First-principles data

When Na$_{2}$KP (space group Pmmn) is calculated with HSE12, the calculated E$_{gap}$ is 1.08 eV. When neutral antisite scandium on the indium sublattice in GaIn$_{2}$Sc$_{2}$N$_{5}$ (space group R-3m) (30 atoms/cell) is calculated with r2SCAN+rVV10, the calculated widest band gap in the vicinity of the Fermi level is 2.121 eV and the calculated occupied-unoccupied gap is 2.121 eV.